Computed values

- Sn2CoTaO6 (Fm-3m): PBEsol (remark: doubtful) electron band mass 0.55 m0
- Ta2W2CN3 (Cm), on the lattice of Ta2Nb2CN3: LAK calculated E_gap 0.00 eV
- Ge2BiSbS5 (Cm), uniaxially strained by -1.5% along [001]: r2SCAN volume per atom 24.7 Å3/atom
- RbScTiO4 (I4mm): BLYP harmonic mean of the directional hole effective masses 4.180 m0